Q: What does PBEsol + non-self-consistent spin-orbit coupling on rescaled r2SCAN geometries give for a free-standing 0.47 nm diameter [111] nanowire of Ag [Fm-3m] (7 atoms per repeat, 300 K, current along the wire) (remark: not checked against measurements; run without spin, though it may be magnetic)?
A: The ballistic conductance Gb is 1.90 G₀, the ballistic electrical conductance divided by cross-section area is 0.886 ×10¹⁵ S/m², the per-area ballistic conductance ratio (G/A)/(G/A)_bulk is 1.01 and the CRTA conductivity divided by the bulk value at identical τ is 0.204.

Task: estimate the ωB97X-D3(BJ) result for gaseous GeH3(NCO)⁻ (doublet, anion of: (isocyanato)germane).
Answer: zero-point energy 0.890 eV, harmonic frequency of the softest vibrational mode 60 cm-1 and highest harmonic frequency 2240 cm-1

Task: estimate the transition-state theory on optB88-vdW//r2SCAN+rVV10 result for the reaction O-H* + Ru(EtCp)(dmpd) → O-Ru(EtCp)* + Hdmpd (Ru(EtCp)(dmpd) = (2,4-dimethylpentadienyl)(ethylcyclopentadienyl)ruthenium) at a full inhibitor layer of (dimethylamino)trimethylsilane (bound by SiMe3(NMe2) + H* → SiC3H9* + C2H7N; 2.8 per nm²), less one molecule per cell, on amorphous SiO2 surface bearing 4.1 OH groups per nm² (1.45 nm² slab cell, gas phase at 10 Pa) (remark: not checked against measurements; from a constrained structure, not a true saddle; one patch of a glass that a learned potential made; the slab has a lower form; the top may be a constrained point on the way into the layer; with estimated vibrations).
Answer: Arrhenius activation energy at 250 °C, relative to the adsorbed state 1.79 eV, decadic logarithm of the rate coefficient in s⁻¹ for reaction out of the adsorbed state at 250 °C -3.9, log10(k_rev/s⁻¹) at 250 °C 3.3 and log10 of the reaction probability per impingement at T = 250 °C -13.8

Task: estimate the HSE06 ΔSCF on r2SCAN geometries result for a Zn atom (with a share of the trapped electrons; neighbours O at 1.96, 2.03 and 2.05 Å; nearest metal In at 2.67 Å; 1.94 Å from the defect) at an O vacancy holding one H (charge -1; as H on metal; the missing O was bonded to 1 In, 1 Ga and 1 Zn; nearest metals In at 1.8 Å, Zn at 1.9 Å, Ga at 2.1 Å, In at 2.7 Å and In at 3.5 Å) in amorphous InGaZnO4 (remark: not checked against measurements; a learned potential made the glass; it may ionize in a larger cell; metals trap two of the electrons, and in HSE06 such forms are almost never as stable as charge +1; without the cell's charged background, about 0.2 eV higher per unit of positive charge).
Answer: Zn 2p core-level binding energy shift relative to the Zn average in the defect-free film -0.34 eV

Task: estimate the transition-state theory on optB88-vdW//r2SCAN+rVV10 result for the reaction F* + BuSH → SBu* + HF (BuSH = butanethiol) on a-HfO2 with 6.7 F/nm² (1.19 nm² slab cell, gas phase at 10 Pa) (remark: r2SCAN+rVV10 missed its lab check on sticking probabilities; one patch of a glass that a learned potential made; other bonds change too; the slab has a lower form).
Answer: log10(k_rev/s⁻¹) at 250 °C 6.6

Task: estimate the r2SCAN+rVV10 result for polar orthorhombic (Pca21) HfO2 with La on 6.25% of the cation sites, compensating vacancies on 1.56% of the O sites and uncompensated vacancies on 3.12% of the O sites (stress-free, one quasi-random Hf30La2O61 cell) (remark: not checked against measurements).
Answer: mean static relative permittivity at constant strain 22.6, ε∞ (mean) 5.29, εaa(0) at fixed strain, a being the long axis 19.7, ε22^S (static) 23.9 and static dielectric constant along the polar c axis at fixed strain 24.0

Task: estimate the RPBE//rev-vdW-DF2 result for SiI2N(CH3)2* → N(CH3)2* + SiI2* on Si-terminated tetragonal MoSi2(112) (remark: not checked against measurements; a pose with a barely broken bond is lower).
Answer: ΔE_rxn (species adsorbed separately) -0.32 eV

Task: estimate the B3LYP-D4/C-PCM result for the seventh transition state in the aqueous cleavage of the Si-N bond of Si(NH2)2F-NHSiH3 (a cluster model of silicon nitride) by water (helped by HF) (3 further explicit waters, etchant at 1 mol/L, associative path; at this point: Si-N breaks).
Answer: distance between the central Si and the leaving N 2.812 angstrom and absolute value of the imaginary frequency 65 cm-1

Task: estimate the ωB97X-D3(BJ) result for the reactant complex of the gas-phase reaction Ru(dmbd)(CO)2 + Si(OH)(NH2)3 → RuH(OSi(NH2)3)(dmbd)(CO)2 (singlet; second reactant: a molecular model of a silanol on nitride; surface modeled: silicon nitride; dmbd: 2,3-dimethylbutadiene).
Answer: entropy with respect to the infinitely separated reactants (298 K, 1 bar) -209.3 J/(mol K), Ru–N distance for the extra bond between the two reactants 2.25 angstrom, Mayer bond index of the additional Ru–N bond joining the two reactants 0.39 and Hirshfeld charge of the first reactant fragment -0.12 e

Task: estimate the optB88-vdW//rev-vdW-DF2 result for the reaction CH2CHC* → CHCHC* + H* on Ru(0001) (remark: the same calculation in rev-vdW-DF2 missed its lab check).
Answer: forward activation barrier from the adsorbed reactant 0.38 eV

Task: estimate the ωB97M-V/C-PCM//B3LYP-D4 result for the H2SO4-aided reaction of Si(OH)3-N(SiH3)2 (SiN cluster model) with liquid water to break the Si-N bond (microsolvated by 3 additional H2O, c(preassociated etchant) = 1 mol/L, associative path) (remark: this method missed its lab check; the change with temperature is unreliable; ωB97M-V's Si-N barriers are far below those from measured etch rates).
Answer: log10 of the Eyring rate constant per bond (s⁻¹) at 80 °C and 1 M preassociated etchant 4.0 and log10 of the Eyring rate constant per bond (s⁻¹) at 160 °C and 1 M preassociated etchant 3.5

Q: What does LAK on r2SCAN geometries give for the O atom (of those within 4 Å) whose 1s level changes most at an O vacancy holding one H (charge -1; with two electrons trapped on metals) in amorphous Ga-Zn oxide (Ga:Zn = 5:1) (remark: such values missed their lab check; a learned potential made the glass; most sites are probably less stable than at charge +1)?
A: The 6-site mean of the magnitude of C_Q = eQV_zz/h for O-17 is 4.25 MHz, the smallest absolute ¹⁷O quadrupole coupling constant C_Q among 6 sites is 2.12 MHz, the max abs(C_Q) of ¹⁷O over 6 sites is 5.44 MHz and the standard deviation (1σ) of the magnitude of the ¹⁷O quadrupolar coupling constant C_Q over 6 sites is 1.19 MHz.

Q: What does DD-PBE0 + transition-state theory with r2SCAN prefactors give for a-In-Ga-O (In:Ga = 3:1) containing an H_i defect (N = 180 atoms, sample 6) (remark: a learned potential made the glass; the activation energy is too high, to judge by measurements)?
A: The Ea from an Arrhenius fit of the defect diffusivity over 100–400 °C, charge state +1 is 0.92 eV and the log10 of the frequency factor D0 for diffusion in cm²/s, charge +1, 100–400 °C is -2.7.

Task: estimate the r2SCAN with HSE06 band edges result for Ni replacing Ge (NiGe) in ordered Ge0.25Si0.75 [P-4m2, tetragonal] (ordered alloy, chemical potentials referenced to the elemental phases) (remark: not checked against measurements).
Answer: defect formation enthalpy with the Fermi energy at midgap 1.58 eV and most stable charge state with the Fermi level at midgap 0.00 e

Task: estimate the r2SCAN+rVV10 result for acetone adsorbed on pristine Mo(110) (1.12 nm² surface unit cell) (remark: the adsorbed molecule has a nearly broken bond).
Answer: E_ads of the molecule (negative = bound) -2.15 eV

Q: What does rev-vdW-DF2 give for Ta(NH2)F2* → Ta(NH2)F* + F* on the N-terminated ε-TaN(10-11) surface (remark: this method missed its lab check)?
A: The forward activation barrier from the adsorbed reactant is 0.47 eV.

Task: estimate the ωB97M-V//r2SCAN+rVV10 with a CCSD(T) cluster correction result for the etch step (*Si)SiCl3 → *SiCl + SiCl2(g) (SiCl2 leaving; once the site has reacted with 2 Cl2) on Si(100)-(2×1) slab fully Cl-capped at the dimers, one Cl per dimer atom (surface unit cell of 1.18 nm²) (remark: r2SCAN+rVV10 missed its lab check on desorption; includes the strain of a crowded layer).
Answer: net reaction energy after product desorption 0.83 eV and reaction energy of the product desorption step 0.10 eV

Q: What does harmonic transition-state theory on r2SCAN+rVV10//rev-vdW-DF2 give for the reaction SiCl3N(CH3)2* → SiCl2N(CH3)2* + Cl* on Si-terminated Mo3Si(110) (remark: the same calculation in rev-vdW-DF2 missed its lab check on barriers; an adsorbed state has a lower form, perhaps behind a barrier)?
A: The log10 of the forward rate constant in s⁻¹ at 200 °C is 6.1, the log10 of the forward rate constant in s⁻¹ at 300 °C is 6.9 and the log10 of the forward rate constant in s⁻¹ at 400 °C is 7.5.

Task: estimate the PBEsol ΔSCF on r2SCAN+rVV10 geometries result for a C atom (in C2H8NSi; bonded to 3 H and N; one of 2 alike) of reacted SiH3(NMe2) (split into C2H8NSi (on Co and Si) and H (on Co and Si)) on bare CoSi2(111), ending in a Si-Co-Si trilayer (coverage 0.91 per nm²) (remark: not checked against measurements; other products may be lower).
Answer: core-level C 1s binding-energy shift (relative to C bonded to 3 H and N in gaseous SiH3(NMe2), after adding the adsorbate-free surface's work function) -0.74 eV

Q: What does r2SCAN-D4//PBE0-D3(BJ) give for the gas-phase reaction HfMe4 + H2S → HfMe3(SH) + CH4 (remark: not checked against measurements; the barrier from the reactants' complex may be much higher)?
A: The HTS − ΣH(separated reactants) at 298 K, one step is 10.1 kJ mol⁻¹.

Q: What does PBEsol on r2SCAN geometries give for an added Al atom in a-W2C (relaxed from the largest voids, site-averaged) (remark: not checked against measurements; a learned potential made the glass; the glass settled further at some sites)?
A: The E_sol vs. bulk Al is 0.17 eV.

Q: What does ωB97X-D3(BJ) give for an intermediate in the insertion reaction AlF3 + SiH2 → Al(SiH2F)F2 in the gas phase (2S+1 = 1, both reactant-side and product-side bonds present)?
A: The distance between the Al and F atoms whose bond is broken in the reaction is 1.99 angstrom, the Al-F Mayer bond order (bond broken by the reaction) is 0.40, the Al-Si internuclear distance for the bond formed in going from reactants to products is 2.33 angstrom, the Mayer bond order for the aluminum–silicon bond established in the course of the reaction is 0.88, the Si-F internuclear distance for the bond formed in going from reactants to products is 1.77 angstrom and the Mayer bond order for the silicon–fluorine bond established in the course of the reaction is 0.66.

Q: What does r2SCAN ΔSCF give for an Al atom (bonded to 3 O at 1.82 to 1.95 Å and 4 W at 2.71 to 3.21 Å; 2.2 Å into the amorphous Al2O3 from the electrode's outer plane) in a stack of pair of W(110) electrodes separated by amorphous Al2O3 (remark: atoms' shifts narrowly missed their lab check; one small model of the interface; the stack has a lower, rebuilt form; the oxide's binding energies are probably too high)?
A: The Al 2p core-level binding energy referenced to EF and calibrated against one experimental peak is 73.62 eV.

Task: estimate the optB88-vdW//r2SCAN+rVV10 result for the reaction [C4H9S]* + Ru(EtCp)2 → EtCp* + [C4H9S]Ru(EtCp) (Ru(EtCp)2 = bis(ethylcyclopentadienyl)ruthenium) at a full inhibitor layer of butanethiol (bound by BuSH + OH* → C4H9S* + H2O; 5.7 per nm²), less one molecule per cell, on wurtzite CoO(0001) with 5.7 bridging OH per nm² (a model of cobalt's native oxide) (1.40 nm² cell) (remark: not checked against measurements; from a constrained structure, not a true saddle; its electronic state is in doubt; this method nearly closes the oxide's gap).
Answer: transition-state level, with the zero of energy at the separated reactants 5.53 eV and ETS − EIS, with the adsorbed state as initial state (IS) 6.33 eV